r²SCAN predicts that an O atom (bonded to 2 In and 1 Zn; 3.06 Å from the defect) at interstitial H (charge +1; as a hydroxyl; nearest metals Zn at 2.4 Å, In at 2.7 Å, In at 2.7 Å, In at 2.8 Å and Zn at 2.9 Å) in amorphous In-Ga-Zn oxide (In:Ga:Zn = 2:1:2) (remark: such values missed their lab check; a learned potential made the glass) has a ¹⁷O quadrupolar coupling constant C_Q of 3.57 MHz and a quadrupolar asymmetry parameter η_Q of 0.34.

r²SCAN on HSE06 geometries predicts that the Sc_Al–Mg_Al center in AlN (aluminum nitride) (charge 0, spin 1/2, about Cs symmetry, nucleus: Al with 4 N at 1.87 to 1.91 Å, 1.91 Å from the atom with the most spin, mean of 2 alike) (remark: the isotropic part lacks core polarization) has a ²⁷Al isotropic hyperfine coupling constant of -22.1 MHz and a b(²⁷Al) = (A_∥ − A_iso)/2 of 0.80 MHz.